First-principles data

Compound; Symmetry; System; Functional; Remark; Surface energy [J/m2]
tetragonal Al₅IrRh₄ (101); No. 123; 11.7-Å-thick slab; r2SCAN; -; 2.77
cubic AgMgSn (110); No. 216; 9.1-Å-thick slab; MS-B86bl; doubtful: it includes the strain energy of another functional's geometry; 0.81
SmVO4; I41/a; (001) surface, 11.3 Å film; PBEsol; -; 0.67
monoclinic Ca₂GaPd₂ (100); No. 15; 14.3-Å-thick slab; r2SCAN; -; 0.98
Ni6SnSe2; I4mm; (100) surface, 5.5 Å film; SOGGA; doubtful: it includes the strain energy of another functional's geometry; 1.49
La6CSb2; Fm-3m; (111) surface, 17.3 Å film; MACE-MPA-0 (machine-learned potential); -; 0.45
monoclinic Ca₄InPd (001); No. 15; 5.6-Å-thick slab; rev-vdW-DF2; doubtful: it includes the strain energy of another functional's geometry; 0.65
tetragonal Sc₅Se₄Si (100); No. 87; 12.8-Å-thick slab; HSEsol; doubtful: it includes the strain energy of another functional's geometry; 1.03